Simulation summary

Q: What does r²SCAN give for Pd2Au3In2 in C2/m?
A: The mean imaginary part of the interband dielectric function from 800 to 2500 nm is 24.

Q: What does r²SCAN give for Pt₅ZnAl₂ in No. 65?
A: The mean imaginary part of the interband dielectric function from 800 to 2500 nm is 33.